| Compound | System | Method | Remark | Initial-state In 1s binding-energy shift (relative to its element's mean in the defect-free film) [eV] | Initial-state In 1s binding-energy shift (relative to the same atom without the defect) [eV] |
|---|---|---|---|---|---|
| a-In-Zn-O (cation ratio In:Zn = 2:1) | In atom (bonded to 6 O; 3.47 Å from the defect) at interstitial H (charge -1; as H on metal; nearest metals Zn at 1.8 Å, In at 1.9 Å, Zn at 2.3 Å, Zn at 2.9 Å and In at 3.5 Å) | DFT (r2SCAN) | not checked against measurements; a learned potential made the glass; usually not the lowest form at this charge; without the cell's charged background, about 0.2 eV higher per unit of positive charge; with the core hole its sign may differ | 0.09 | -0.07 |
| amorphous In-Ga-Zn oxide (In:Ga:Zn = 4:1:1) | In atom (bonded to 7 O; 2.95 Å from the defect) at interstitial H (charge -1; as H on metal; nearest metals Zn at 1.6 Å, In at 1.9 Å, Ga at 2.8 Å, In at 2.9 Å and Ga at 3.0 Å) | DFT (r2SCAN) | not checked against measurements; a learned potential made the glass; usually not the lowest form at this charge; includes a lasting rearrangement of the glass; without the cell's charged background, about 0.2 eV higher per unit of positive charge; with the core hole its sign may differ | -0.12 | -0.15 |
| amorphous In-Ga-Zn oxide (In:Ga:Zn = 2:1:3) | In atom (with a share of the trapped electrons; neighbours O at 2.06, 2.09, 2.14 and 2.24 Å; nearest metal Zn at 3.13 Å; 2.09 Å from the defect) at an O vacancy (charge 0; the missing O was bonded to 3 In and 1 Zn; nearest metals Zn at 1.9 Å, In at 1.9 Å, In at 2.1 Å, In at 2.3 Å and Ga at 3.3 Å) | DFT (r2SCAN) | not checked against measurements; a learned potential made the glass; with the core hole its sign may differ | 0.48 | 0.33 |
| amorphous In-Zn oxide (In:Zn = 5:1) | In atom (neighbours O at 2.07, 2.13, 2.18 and 2.19 Å; H at 1.86 Å; nearest metal In at 3.18 Å; 1.86 Å from the defect) at an O vacancy holding two H (charge +2; as one H on metal and a hydroxyl; the missing O was bonded to 3 In; nearest metals In at 2.0 Å, In at 2.1 Å, In at 2.3 Å, Zn at 3.4 Å and In at 3.6 Å) | DFT (r2SCAN) | not checked against measurements; a learned potential made the glass; without the cell's charged background, about 0.2 eV higher per unit of positive charge; with the core hole its sign may differ | 0.72 | 0.57 |
| a-In-Ga-O (cation ratio In:Ga = 2:1) | In atom (neighbours O at 2.09, 2.14, 2.17, 2.20 and 2.36 Å; H at 1.95 Å; nearest metal Ga at 3.06 Å; 1.95 Å from the defect) at an O vacancy holding one H (charge +1; as H on metal; the missing O was bonded to 4 In; nearest metals In at 2.2 Å, In at 2.2 Å, In at 2.5 Å, In at 2.6 Å and Ga at 3.6 Å) | DFT (r2SCAN) | not checked against measurements; a learned potential made the glass; without the cell's charged background, about 0.2 eV higher per unit of positive charge; with the core hole its sign may differ | 0.36 | 0.30 |
| amorphous In-Ga-Zn-O (In:Ga:Zn = 3:2:1) | In atom (bonded to 6 O; 2.67 Å from the defect) at interstitial H (charge +1; as a hydroxyl; nearest metals Ga at 2.4 Å, Zn at 2.4 Å, Zn at 2.6 Å, In at 2.6 Å and In at 2.7 Å) | DFT (r2SCAN) | not checked against measurements; a learned potential made the glass; without the cell's charged background, about 0.2 eV higher per unit of positive charge; with the core hole its sign may differ | -0.14 | -0.10 |
| a-In-Ga-O (cation ratio In:Ga = 1:2) | In atom (with a share of the trapped electrons; neighbours O at 2.22, 2.24, 2.25 and 2.31 Å; nearest metal Ga at 2.75 Å; 1.69 Å from the defect) at an O vacancy holding one H (charge -1; as H on metal; the missing O was bonded to 1 In and 2 Ga; nearest metals Ga at 1.6 Å, In at 1.7 Å, Ga at 2.1 Å, Ga at 3.2 Å and Ga at 3.8 Å) | DFT (r2SCAN) | not checked against measurements; a learned potential made the glass; metals trap two of the electrons, and in HSE06 such forms are almost never as stable as charge +1; without the cell's charged background, about 0.2 eV higher per unit of positive charge; with the core hole its sign may differ | 0.17 | -0.24 |
| amorphous In-Ga-Zn-O (In:Ga:Zn = 10:1:1) | In atom (bonded to 5 O; 3.47 Å from the defect) at an O vacancy (charge +2; the missing O was bonded to 2 In and 1 Zn; nearest metals Zn at 1.7 Å, In at 2.5 Å, In at 2.6 Å, In at 3.4 Å and In at 3.5 Å) | DFT (r2SCAN) | not checked against measurements; a learned potential made the glass; without the cell's charged background, about 0.2 eV higher per unit of positive charge; with the core hole its sign may differ | 0.43 | 0.38 |
| amorphous In-Ga-Zn-O (In:Ga:Zn = 5:1:6) | In atom (bonded to 4 O; to 5 O without the defect; 2.36 Å from the defect) at an O vacancy holding one H (charge +1; as H on metal; the missing O was bonded to 3 In and 1 Ga; nearest metals Ga at 1.7 Å, In at 2.4 Å, In at 2.4 Å, In at 2.8 Å and Zn at 3.5 Å) | DFT (r2SCAN) | not checked against measurements; a learned potential made the glass; without the cell's charged background, about 0.2 eV higher per unit of positive charge; with the core hole its sign may differ | 0.01 | 0.52 |
| a-InGaZnO$_4$ at a low density of 4.75 g/cm³ | In atom (bonded to 4 O; to 5 O without the defect; 3.68 Å from the defect) at interstitial H (charge +1; as a hydroxyl; nearest metals Ga at 2.4 Å, Zn at 2.6 Å, In at 2.7 Å, Ga at 3.2 Å and Zn at 3.3 Å) | DFT (r2SCAN) | not checked against measurements; a learned potential made the glass; includes a lasting rearrangement of the glass; without the cell's charged background, about 0.2 eV higher per unit of positive charge; with the core hole its sign may differ | 0.75 | 1.14 |
| amorphous In-Ga-Zn-O (In:Ga:Zn = 2:1:2) | In atom (bonded to 5 O; to 6 O without the defect; 2.48 Å from the defect) at an O vacancy (charge +2; the missing O was bonded to 3 In; nearest metals In at 2.3 Å, In at 2.4 Å, In at 2.5 Å, Zn at 3.2 Å and In at 3.4 Å) | DFT (r2SCAN) | not checked against measurements; a learned potential made the glass; includes a lasting rearrangement of the glass; without the cell's charged background, about 0.2 eV higher per unit of positive charge; with the core hole its sign may differ | -0.05 | 0.49 |
| amorphous In-Ga-Zn-O (In:Ga:Zn = 5:1:3) | In atom (bonded to 5 O; 3.33 Å from the defect) at an O vacancy holding one H (charge +1; as H on metal; the missing O was bonded to 2 In and 2 Zn; nearest metals In at 1.9 Å, Zn at 2.0 Å, Zn at 2.4 Å, In at 2.6 Å and Ga at 3.5 Å) | DFT (r2SCAN) | not checked against measurements; a learned potential made the glass; without the cell's charged background, about 0.2 eV higher per unit of positive charge; with the core hole its sign may differ | 0.21 | 0.14 |
| a-In-Zn-O (cation ratio In:Zn = 1:1) | In atom (neighbours O at 2.07, 2.07, 2.22 and 2.33 Å; H at 1.89 Å; nearest metal Zn at 3.08 Å; 1.89 Å from the defect) at an O vacancy holding two H (charge 0; as two H on metals; the missing O was bonded to 2 In and 2 Zn; nearest metals Zn at 2.0 Å, In at 2.1 Å, Zn at 2.5 Å, In at 2.7 Å and In at 3.4 Å) | DFT (r2SCAN) | not checked against measurements; a learned potential made the glass; the structure isn't a minimum in HSE06; with the core hole its sign may differ | 0.17 | -0.23 |
| amorphous In-Ga oxide (In:Ga = 3:1) | In atom (bonded to 6 O; 3.46 Å from the defect) at interstitial H (charge -1; as H on metal; nearest metals In at 1.7 Å, In at 2.0 Å, In at 3.0 Å, In at 3.3 Å and In at 3.4 Å) | DFT (r2SCAN) | not checked against measurements; a learned potential made the glass; usually not the lowest form at this charge; without the cell's charged background, about 0.2 eV higher per unit of positive charge; with the core hole its sign may differ | -0.28 | 0.04 |
| amorphous In-Ga-Zn-O (In:Ga:Zn = 3:1:1) | In atom (bonded to 5 O; to 6 O without the defect; 2.37 Å from the defect) at an O vacancy (charge +2; the missing O was bonded to 3 In and 1 Zn; nearest metals In at 2.2 Å, In at 2.4 Å, Zn at 2.7 Å, In at 2.7 Å and Zn at 2.9 Å) | DFT (r2SCAN) | not checked against measurements; a learned potential made the glass; without the cell's charged background, about 0.2 eV higher per unit of positive charge; with the core hole its sign may differ | 0.42 | 0.38 |
| amorphous In-Ga oxide (In:Ga = 1:1) | In atom (bonded to 5 O; 3.50 Å from the defect) at an O vacancy with one H 2.1 Å away (charge -1; as H on metal; the missing O was bonded to 1 In and 2 Ga; the metals nearest to the vacant site are Ga at 1.4 Å, In at 1.7 Å, Ga at 2.5 Å, Ga at 3.4 Å and Ga at 3.4 Å) | DFT (r2SCAN) | not checked against measurements; a learned potential made the glass; the structure isn't a minimum in HSE06; metals trap two of the electrons, and in HSE06 such forms are almost never as stable as charge +1; without the cell's charged background, about 0.2 eV higher per unit of positive charge; with the core hole its sign may differ | -0.33 | -0.21 |
| amorphous In-Ga-Zn-O (In:Ga:Zn = 1:4:1) | In atom (bonded to 6 O; 3.58 Å from the defect) at an O vacancy (charge 0; the missing O was bonded to 1 Ga and 2 Zn; nearest metals Zn at 1.5 Å, Ga at 1.7 Å, Zn at 1.9 Å, Ga at 3.2 Å and In at 3.6 Å) | DFT (r2SCAN) | not checked against measurements; a learned potential made the glass; includes a lasting rearrangement of the glass; with the core hole its sign may differ | -0.47 | 0.08 |
| amorphous In-Ga oxide (In:Ga = 1:5) | In atom (bonded to 6 O; 3.61 Å from the defect) at interstitial H (charge -1; as H on metal; nearest metals In at 1.7 Å, Ga at 2.3 Å, Ga at 2.7 Å, Ga at 2.9 Å and Ga at 3.0 Å) | DFT (r2SCAN) | not checked against measurements; a learned potential made the glass; usually not the lowest form at this charge; includes a lasting rearrangement of the glass; without the cell's charged background, about 0.2 eV higher per unit of positive charge; with the core hole its sign may differ | -0.29 | -0.28 |
| amorphous In$_2$O$_3$ (a-In$_2$O$_3$) | In atom (bonded to 5 O; to 6 O without the defect; 3.22 Å from the defect) at interstitial H (charge -1; as a hydroxyl; nearest metals In at 2.5 Å, In at 2.6 Å, In at 2.7 Å, In at 2.8 Å and In at 2.9 Å) | DFT (r2SCAN) | not checked against measurements; a learned potential made the glass; it may ionize in a larger cell; metals trap two of the electrons, and in HSE06 such forms are almost never as stable as charge +1; includes a lasting rearrangement of the glass; without the cell's charged background, about 0.2 eV higher per unit of positive charge; with the core hole its sign may differ | 0.10 | -0.05 |